DFT results

- CH3CH2OH adsorbed on Ir(111) precovered with 1.9 hfac per nm², 1.61 nm² cell, hfac: hexafluoroacetylacetonate: optB88-vdW//rev-vdW-DF2 (remark: the same calculation in rev-vdW-DF2 missed its lab check on clean surfaces; the clean surface's cell may differ in width) change in E_ads with respect to the pristine surface (positive = less strongly bound) -0.39 eV
- RhF6 on Zn-precovered Rh(111) (15.9 Zn/nm²), 1.01 nm² of surface per periodic cell: optB88-vdW//rev-vdW-DF2 (remark: the same calculation in rev-vdW-DF2 missed its lab check on clean surfaces; it may split as it lands; it binds differently on the clean surface) change in E_ads with respect to the pristine surface (positive = less strongly bound) -1.20 eV
- Ru(Me-amd)(CO)2 adsorbed on Ru(10-15) precovered with 23.6 B per nm², 1.69 nm² cell, Me-amd: N,N'-dimethylacetamidinate: rev-vdW-DF2 (remark: this method missed its lab check on clean surfaces; the search may have missed a lower arrangement of the layer; it binds differently on the clean surface) change in E_ads with respect to the pristine surface (positive = less strongly bound) 0.15 eV
- Al(CH3)3 on Mo(110) in the presence of preadsorbed Cp (2.3 × 10¹⁴ cm⁻²), 1.75 nm² of surface per periodic cell: RPBE//rev-vdW-DF2 (remark: the same calculation in rev-vdW-DF2 missed its lab check on clean surfaces; an adsorbed state may be short-lived; it may split as it lands; the clean surface's cell may differ in width) change in E_ads with respect to the pristine surface (positive = less strongly bound) 0.75 eV